First-principles data

| Crystal | Case | Method | Remark | Result |
|---|---|---|---|---|
| bilayer of WSSe (Se-W-S from the bottom) on MoSSe (Se-Mo-S from the bottom) in AbA BaB stacking | atomic planes listed from the bottom, A/B/C for anions, layers strained to share one in-plane unit cell | optB86b-vdW | not checked against measurements | valence band edge Ev relative to the vacuum above the top surface -5.925 eV; conduction band edge Ec relative to the vacuum level on the upper side -5.148 eV |
| elementary step RhH(PF3)4* → Rh(PF3)4* + H* at the Al/Rh-terminated (110) surface of RhAl | - | harmonic transition-state theory on RPBE//rev-vdW-DF2 | further bonds break past the saddle; the reactant is unbound in this method, so this means little | base-10 logarithm of the forward reaction rate constant in s⁻¹ at 200 °C 4.3; base-10 logarithm of the forward reaction rate constant in s⁻¹ at 300 °C 5.7; base-10 logarithm of the forward reaction rate constant in s⁻¹ at 400 °C 6.8 |
| beta-Si3N4 (0001) surface, 6.0 NH2/nm² + 6.0 NH/nm² | reaction N-H* + MoCl5 → N-MoCl4* + HCl (first ligand exchange), periodic surface cell, 1.50 nm² | HSE06-D3(BJ)//r²SCAN+rVV10 | not checked against measurements | reactant adsorption energy (negative if bound) -1.53 eV; energy of the adsorbed products relative to the separated reactants, before desorption -1.39 eV |
| gas-phase dissociation B(vinyl)Cl2⁻ → BCl2 + C2H3⁻ | - | ωB97M-V//ωB97X-D3(BJ) | not checked against measurements | energy of dissociation at 0 K 5.02 eV |
| 1T-SnSe2 (monolayer, free-standing), defect: Bi adatom | - | HSE | the defect holds the carrier little better than the perfect sheet does; such values missed their lab check | (+2/+1) charge transition level above the VBM -0.03 eV; (+2/+1) charge transition level below the CBM 1.56 eV; defect level ε(+2/+1) with respect to the vacuum level -6.61 eV |
| an O vacancy in amorphous In-Ga-Zn oxide (In:Ga:Zn = 2:1:2) | 161-atom sample no. 7 | HSE06 (relaxed in HSE06) + transition-state theory with r²SCAN prefactors | a learned potential made the glass; not checked against measurements; the highest saddle's energy is only estimated | log₁₀(D / cm² s⁻¹) in charge state +2 at 100 °C -19.0; log₁₀(D / cm² s⁻¹) in charge state +2 at 200 °C -15.1; log₁₀(D / cm² s⁻¹) in charge state +2 at 300 °C -12.6; log₁₀(D / cm² s⁻¹) in charge state +2 at 400 °C -10.9 |
| Co-substituted polar orthorhombic HfO2 with Co on 3.12% of cation sites and 1.56% of the O sites vacant to compensate it | unstressed, a single quasi-random Hf31CoO63 supercell, uniform P reversal in which polar and spacer layers trade places | HSE06 on r²SCAN+rVV10 geometries | another path to the same state is lower | calculated band gap Eg (at the transition state) 4.17 eV |
| bulk Ge (Fd-3m) containing B_Ge defects at a site fraction of 1.56% (6.8×10²⁰ cm⁻³) | non-SOC calculation, ordered array of neutral impurities, host at its undoped r2SCAN lattice constants, conduction band edge defined at L | HSE06 on r²SCAN geometries | not checked against measurements | energy separation of the Γ valley from the lowest conduction band minimum in the undoped crystal -0.042 eV; change from undoped to doped in the band-edge-referenced energy of the conduction valley at k = 0 -0.005 eV; Ec(0.81 ΓX) − E_CBM in the undoped host 0.322 eV; (EΔ − Ec)_doped − (EΔ − Ec)_undoped for the conduction valley at k = 0.81 ΓX 0.013 eV |
| elementary step CH3CH2CH2* + * → CH3CHCH2* + H* on Al3Ta(110) with Al termination | - | rev-vdW-DF2 | - | C–H distance in the transition state, breaking bond 1.98 Å; rigid-slab imaginary frequency at the first-order saddle point, given as a positive number 260 cm⁻¹; net adsorbate charge at the transition state from Bader analysis -0.83 e; ΔE_ZPE‡ for the forward reaction -0.16 eV |
| amorphous HfO2 with 6.7 OH per nm² | (cyclopentadienyl)tris(dimethylamido)hafnium adsorbed on a full inhibitor layer of hexafluoroacetylacetone (enol) (bound by Hhfac + OH* → C5HO2F6* + H2O; 2.5 per nm²), 1.19 nm² cell | r²SCAN+rVV10 | not checked against measurements; one patch of a glass that a learned potential made | molecular adsorption energy (negative if bound) -0.75 eV |
| gaseous RuMeCl | name: chloro(methyl)ruthenium | ωB97M-V without VV10//ωB97X-D3(BJ) | a ground state's spin is unsure | electric dipole moment 2.62 D |
| Ca atom inserted into amorphous SiO2 | total charge +1, EF halfway between the band edges, sample mean over cells with the metal at each cell's lowest-energy site | DD-PBE0 on r²SCAN geometries | not checked against measurements; a learned potential made the glass | solution energy relative to an isolated Ca atom -3.05 eV |